DFT results

[HSE06 hybrid DFT] CdBaH2O2At2 [Cm]: ρ = 5.637 g/cm^3, nearest-neighbor distance averaged over all atoms = 1.829 Å, lattice constant a = 13.46 Å, b-axis length = 4.592 Å, unit cell dimension c = 7.117 Å, conventional unit cell angle β = 109.4 °
[AM05] PdZr2Si2 [Immm]: volume = 16.6 Å^3/atom
[GGA-PBEsol] L10 NiFe [P4/mmm], +2.4% shear strain between [001] and [100]: minimum optical phonon frequency ω_min at the Γ point (imaginary modes negative) = 209.7 cm-1
[HSE06 hybrid DFT] Ca2BaPAs [P4mm]: volume = 36.4 Å^3/atom
[optB88-vdW] Pt2SnSSe5 [P3m1]: volume = 23.3 Å^3/atom
[PET-OMAD-S (machine-learned potential)] ZnCu2SiSe4 [I-42m]: volume = 20.7 Å^3/atom
[PET-MAD-S 1.6 (machine-learned potential)] BaRaSe2 [R-3m]: volume = 38.2 Å^3/atom
[GGA-PBEsol] Pt4Nb3 [I4/mmm] (remark: without LO-TO splitting): ω_max(Γ) = 245 cm-1
[HSE06 hybrid DFT] Sc2SiS [R-3m] (remark: doubtful: it includes the strain energy of another functional's geometry): E_form = -1.39 eV per atom
[GGA-PBEsol] Ta2NbIn [P4/mmm]: Hill-averaged Poisson ratio = 0.301, longitudinal wave velocity of the polycrystalline aggregate = 4.520 km s⁻¹, transverse sound velocity vt of the polycrystalline aggregate = 2.409 km s⁻¹, elastic-constant Debye temperature TD = 303.6 K
[GGA-PBEsol] In2CdGeSb4 [I-42m]: G_Hill = 20.45 GPa, aggregate Young's modulus Y (VRH) = 53.23 GPa, C11 = 63.72 GPa, C12 = 35.23 GPa, C13 = 35.86 GPa, C33 = 61.55 GPa
[AM05] Pd2CoAgAs2 [P-4m2]: net magnetic moment μ = 0.20 μB per atom